Compound	Symmetry	System	Method	Remark	Result
F-covered C54-TiSi₂(111) surface with Si termination (atomic F adlayer)	-	1.36 nm² cell	optB88-vdW//rev-vdW-DF2	not checked against measurements; the surface itself rearranges; lies above a mixture of thinner and denser layers in rev-vdW-DF2	mean formation energy per adsorbate (2.2 per nm², against F2(g)) -3.99 eV
a free-standing (011) film of 8 cation layers cut from polar orthorhombic (Pca21) HfO2	-	polar axis c, at +1.5% biaxial strain, with 1 × (OH⁻ added on the positive face and H⁺ added on the negative face) per 38 Å² cell	r²SCAN+rVV10	not checked against measurements	surface energy (mean of both faces, relative to the equally strained crystal and free H2O at 0 K) 1.48 J/m2; energy relative to the bulk monoclinic (P21/c) phase without strain and free H2O at 0 K 505.6 meV per cation; energy of the equally strained crystal that it was cut from relative to the bulk monoclinic (P21/c) phase without strain 63.0 meV per cation; energy change from the bare film (per pair of charges put on the faces, taking up H2O, negative if favorable) -2.883 eV
InP	F4̄3m, no. 216	Ga_In at the (111) intrinsic stacking fault, charge 0	r²SCAN (VASP)	-	relaxation volume (far from the fault) -13.5 Å³
ZrO₂	P4₂/nmc, no. 137	Ni in an interstitial position, in the growth that favours it most, with chemical potentials relative to the elements of 0 eV for Ni	r²SCAN with HSE06 band edges	a lower state may be missing; not checked against measurements	formation energy with Fermi level at valence band top (charge +3) -5.32 eV; formation energy with Fermi level at valence band top (charge +2) -3.64 eV; formation energy with Fermi level at valence band top (charge +1) -0.17 eV; formation energy with Fermi level at valence band top (charge 0) 4.12 eV; formation energy with Fermi level in mid gap 2.07 eV
amorphous InGaZnO4	-	metal with the most spin at an O vacancy holding one H (charge 0; with one electron trapped on metals)	HSE06 on r²SCAN geometries	not checked against measurements; a learned potential made the glass; this method's Ga and In couplings were 30 to 70% too small in two measured radicals; the isotropic part lacks core polarization; such forms are almost never the stable ones; most sites may ionize in a larger cell; some sites aren't minima in HSE06; some sites ionize in HSE06	isotropic ¹¹⁵In hyperfine coupling (mean over 11 sites where that is In) 5595 MHz; isotropic ¹¹⁵In hyperfine coupling (lowest of 11 sites where that is In) 2261 MHz; isotropic ¹¹⁵In hyperfine coupling (highest of 11 sites where that is In) 7978 MHz; scatter (1σ) of the isotropic ¹¹⁵In hyperfine coupling (over 11 sites where that is In) 1804 MHz
NH₃ adsorbed on the Rh(111) surface with 1.9 preadsorbed acetylacetonate ligands per nm²	-	1.57 nm² cell, acac: acetylacetonate	rev-vdW-DF2	this method missed its lab check on clean surfaces; the clean surface's cell may differ in width	change in adsorption energy from the clean surface (positive if weaker) -0.13 eV
wurtzite GaN with Zn on 12.5% of the cation sites and compensating vacancies on 4.17% of the N sites	-	stress-free, one quasi-random Ga42Zn6N46 cell	DFT (LDA)	not checked against measurements	electromechanical coupling kt² 1.9 %
gas-phase negative ion formation via e⁻ + TiHF₃ → TiF₃⁻ + H	-	-	B2GP-PLYP-D3(BJ)//ωB97X-D3(BJ)	not checked against measurements	thermochemical threshold energy at 0 K 1.39 eV
bare (110)-oriented molybdenum surface	-	C atom (bonded to H and 2 C, and to 3 Mo of the surface; one of 2 alike) of intact adsorbed MgCp2, coverage 0.89 per nm²	r²SCAN ΔSCF on r²SCAN+rVV10 geometries	not checked against measurements; partly dissociated, with a bond stretched by over 18%	core-level C 1s binding-energy shift (relative to C bonded to H, 2 C and Mg in gaseous MgCp2, after adding the adsorbate-free surface's work function) -0.71 eV; initial-state part of the C 1s shift (relative to C bonded to H, 2 C and Mg in gaseous MgCp2, after adding the adsorbate-free surface's work function) 2.17 eV; final-state (screening) part of the C 1s shift (relative to C bonded to H, 2 C and Mg in gaseous MgCp2, after adding the adsorbate-free surface's work function) -2.88 eV
elementary step CH₃CH₂CH₂C* → CH₃CH₂CHC* + H* at the Al/Ir-terminated (110) surface of IrAl	-	-	RPBE//rev-vdW-DF2	-	activation barrier from the adsorbed reactant 0.95 eV
gas-phase AlF₂(NH₂) fragmentation yielding AlF₂ and NH₂	-	-	ωB97M-V//ωB97X-D3(BJ)	not checked against measurements	bond dissociation energy at 0 K 4.67 eV
monoclinic Ga₂O₃	-	complex of C substituting for O and C substituting for O, charge -1, spin 1/2, on the O site with 3 Ga at a mean 1.87 Å and the O site with 3 Ga at a mean 1.87 Å, about C2h symmetry, nucleus: Ga with 3 O at 1.85 to 1.87 Å and 1 C at 1.99 Å, 1.99 Å from the atom with the most spin, mean of 4 alike	hybrid DFT (HSE06)	the isotropic part lacks core polarization	principal ⁶⁹Ga hyperfine value (smallest in size) 503 MHz; principal ⁶⁹Ga hyperfine value (middle in size) 504 MHz; principal ⁶⁹Ga hyperfine value (largest in size) 591 MHz
gaseous AlCl2(dmp)	-	name: dichloro(3-dimethylaminopropyl)aluminium	ωB97M-V//ωB97X-D3(BJ)	not checked against measurements; the ion is at best metastable	anion vertical detachment energy 1.33 eV
amorphous indium gallium zinc oxide with an atomic ratio of In:Ga:Zn = 3:1:1	-	O atom (bonded to 3 In and 1 Zn; 2.75 Å from the defect) at interstitial H (charge -1; as a hydroxyl; nearest metals Zn at 2.5 Å, Ga at 2.5 Å, Zn at 2.5 Å, In at 2.6 Å and In at 2.8 Å)	DFT (r2SCAN)	such values missed their lab check; a learned potential made the glass; it may ionize in a larger cell; metals trap two of the electrons, and in HSE06 such forms are almost never as stable as charge +1; includes a lasting rearrangement of the glass	quadrupole coupling C_Q of ¹⁷O 3.15 MHz; field-gradient asymmetry η 0.35
isolated neutral Tc–Tl diatomic system	-	lowest electronic state found, relative to the separate atoms	scalar-relativistic ωB97M-V	not checked against measurements	interaction energy (0.9 Å apart) 453.7 eV; interaction energy (1 Å apart) 284.4 eV
amorphous Si3N4 with 4.3 NH2 and 4.3 NH per nm²	-	reaction N-H* + MoO2(acac)2 → N-MoO2(acac)* + Hacac (MoO2(acac)2 = bis(acetylacetonato)dioxomolybdenum) at a full inhibitor layer of acetylacetone (enol) (bound by Hacac + NH2* → C5H7O2* + NH3; 3.4 per nm²), 1.16 nm² cell	r²SCAN+rVV10	not checked against measurements; from a constrained structure, not a true saddle; its edge-sharing tetrahedra may be unusually reactive; one patch of a glass that a learned potential made; the slab has a lower form	transition-state energy (relative to the separated reactants) 3.52 eV; shift of the transition-state energy by the inhibitor (inhibited less uninhibited surface, each at its best site) 4.01 eV
CH₂NH adsorbate on Al-terminated γ-TiAl (110)	-	-	RPBE//rev-vdW-DF2	the same calculation in rev-vdW-DF2 missed its lab check	adsorption energy (negative if bound) -0.71 eV; formation energy (against CH4(g), NH3(g) and H2(g)) 1.74 eV
AlMe2(OiPr) adsorbed on dried amorphous SiO2, with strained, exposed Si and 1.4 free OH per nm²	-	coverage 0.69 per nm², reacted: its Al on 1 O, its O on 1 Si, inserted into a surface bond, and in the surface 1 Si-O bond opened	rev-vdW-DF2//r²SCAN+rVV10	the same calculation in r2SCAN+rVV10 missed its lab check; one small patch, and a learned potential made the glass; counts from the monomer, though the vapour can be largely dimers; the surface is metastable, as it has a lower form; other products may be lower	reactive adsorption energy from the gas (negative if exothermic) -3.23 eV
Ru (0001), bare	-	reaction Ru(cymene)(chd) → C16H21Ru* + H* (by C-H scission; Ru(cymene)(chd) = (1,3-cyclohexadiene)(p-cymene)ruthenium) at a full inhibitor layer of acetic acid (bound by AcOH → C2H3O2* + ½ H2; 7.6 per nm²), 1.57 nm² cell, gas at 10 Pa	transition-state theory on rev-vdW-DF2//r²SCAN+rVV10	not checked against measurements; from a constrained structure, not a true saddle; the inhibitors move aside, over an unknown barrier; with estimated vibrations	log10 of the rate constant of the reaction from the adsorbed state in s⁻¹ (250 °C) -31.3
the gas-phase reaction V(NtBu)Cl3 → V(NtBu)Cl2 + Cl	-	-	r²SCAN-D4//PBE0-D3(BJ)	-	bond dissociation enthalpy at 298 K 371.6 kJ/mol
non-crystalline In-Zn oxide of metal composition In:Zn = 1:2	-	O atom (bonded to 4 Zn; 3.54 Å from the defect) at an O vacancy holding one H (charge -1; as H on metal; the missing O was bonded to 2 In and 2 Zn; nearest metals Zn at 1.9 Å, Zn at 2.0 Å, In at 2.2 Å, In at 2.4 Å and Zn at 3.3 Å)	HSE06 on r²SCAN geometries	such values missed their lab check; a learned potential made the glass; it may ionize in a larger cell; metals trap two of the electrons, and in HSE06 such forms are almost never as stable as charge +1	quadrupole coupling C_Q of ¹⁷O 1.63 MHz
non-crystalline In-Zn oxide of metal composition In:Zn = 5:1	-	H atom (neighbours In at 1.91 Å (which has 5 O), In at 2.16 Å (4 O); nearest O at 2.82 and 2.97 Å) at an O vacancy holding one H (charge +1; as H on metal; the missing O was bonded to 3 In; nearest metals In at 2.1 Å, In at 2.3 Å, In at 2.5 Å, In at 3.1 Å and In at 3.2 Å)	DFT (r2SCAN)	such values missed their lab check, which had only other elements; a learned potential made the glass	quadrupole coupling C_Q of ²H 0.048 MHz; field-gradient asymmetry η 0.14
aqueous cleavage of the Ge-Ge bond of GeH3-GeH3 (a cluster model of germanium) by HF	-	3 further explicit waters, etchant at 1 mol/L, direct path with no adduct	r²SCAN-D4/SMD//B3LYP-D4	this method missed its lab check; the change with temperature is unreliable; ωB97M-V's barriers for Ge and SiGe are far above those from measured etch rates	log10 of the Eyring rate per bond in s⁻¹ (80 °C, 1 mol/L of etchant) -10.4
Si(100)-(2×1) slab fully H-capped at the dimers, one H per dimer atom	-	etch step (*Si)2(*SiH)SiH + Cl2(g) → (*Si)2SiHCl + *SiHCl (Cl2 breaking the Si-Si dimer bond), 1.18 nm² cell	transition-state theory on HSE06-D3(BJ)//r²SCAN+rVV10	r2SCAN+rVV10 missed its lab check on barriers; a lower path may exist	log10 of the rate of crossing the barrier in s⁻¹ (from the gas at 1 Torr, per free site, 25 °C) -2.4; log10 of the rate of crossing the barrier in s⁻¹ (from the gas at 1 Torr, per free site, 250 °C) -0.1; log10 of the rate of crossing the barrier in s⁻¹ (from the gas at 1 Torr, per free site, 600 °C) 1.2; log10 of the rate constant of crossing the barrier in s⁻¹ (from the adsorbed state, 25 °C) 3.7; log10 of the rate constant of crossing the barrier in s⁻¹ (from the adsorbed state, 250 °C) 7.3